{"compound": "ilmenite zinc metastannate", "method": "PET-OMat-S (machine-learned potential)", "lowest optical phonon at the zone centre (negative if imaginary) [cm⁻¹]": 104.6}
{"compound": "Mg3ZnO4", "space_group": "P4/mmm", "system": "-3% uniaxial strain along [001]", "method": "DFT-LDA", "lowest optical phonon at the zone centre (negative if imaginary) [cm⁻¹]": 148.4, "mean electronic relative permittivity": 3.539, "long-wavelength refractive index (mean over directions)": 1.881, "birefringence (extraordinary less ordinary index)": -0.051}